DFT results

Within HSE06, Y on Hf's site next to Zr on Hf's site in monoclinic HfO2 (P21/c) (charge 0, spin 1/2, about C1 symmetry, nucleus: Y with 7 O at 2.16 to 2.37 Å, part of the defect, 2.37 Å from the atom with the most spin) (remark: the isotropic part lacks core polarization) is found to have a ⁸⁹Y principal hyperfine coupling constant (smallest in magnitude) of 2.50 MHz, an yttrium-89 principal hyperfine coupling of intermediate magnitude of 2.80 MHz and an yttrium-89 principal hyperfine coupling of greatest magnitude of 3.05 MHz.

Ta on Zr's site next to Y on Zr's site in monoclinic ZrO2 (P21/c) (charge +1, spin 1/2, about C1 symmetry, nucleus: Y with 7 O at 2.18 to 2.36 Å, part of the defect, 2.36 Å from the atom with the most spin) was studied in HSE06 (remark: the isotropic part lacks core polarization), where its ⁸⁹Y principal hyperfine coupling constant (smallest in magnitude) equals 3.19 MHz, its yttrium-89 principal hyperfine coupling of intermediate magnitude equals 3.32 MHz and its yttrium-89 principal hyperfine coupling of greatest magnitude equals 3.62 MHz.